{"compound": "TiF4 adsorbed on the amorphous SiO2 surface carrying 4.1 OH per square nanometre", "system": "undissociated, 0.69 molecules/nm²", "method": "rev-vdW-DF2//r2SCAN+rVV10", "remark": "the same calculation in r2SCAN+rVV10 missed its lab check; one small patch, and a learned potential made the glass; the surface is metastable, as it has a lower form", "adsorption energy (negative if bound) [eV]": -0.77}
{"compound": "a-InGaZnO4", "system": "H atom (of a hydroxyl; nearest O at 0.992 and 1.69 Å; its O has Ga at 1.93 Å (which has 3 O), In at 2.62 Å (6 O)) at interstitial H (charge -1; as a hydroxyl; nearest metals Ga at 2.2 Å, Zn at 2.3 Å, Ga at 2.7 Å, Ga at 2.7 Å and In at 3.0 Å)", "method": "HSE06 on r2SCAN geometries", "remark": "such values missed their lab check, which had only other elements; a learned potential made the glass; metals trap two of the electrons, and in HSE06 such forms are almost never as stable as charge +1", "quadrupole coupling C_Q of ²H [MHz]": 0.217, "field-gradient asymmetry η": 0.07}